c-silicon, C_Si-Pt_Si pair, charge -1, spin 1/2, about Cs symmetry, nucleus: Si with 4 Si at 2.35 to 2.37 Å, 6.02 Å from the atom with the most spin, mean of 2 alike by DD-PBE0 on HSE06 geometries (remark: the isotropic part lacks core polarization) → Si-29 contact hyperfine constant -31.3 MHz, b(²⁹Si) (A∥ = a + 2b) -3.64 MHz